- N_O in a-InGaZnO₄ (cooling rate 270 K/ps), fourfold-coordinated O site, originally 1.90 Å from Ga, 1.98 and 2.05 Å from two Zn, 2.19 Å from In: HSE06 (relaxed in HSE06) (remark: a learned potential made the glass; not checked against measurements, and a related check on crystals missed; one site in one model) O vacancy filling energy relative to ½N₂ (q = 0 empty, q = -1 filled, EF at the CBM, negative if exothermic) -0.30 eV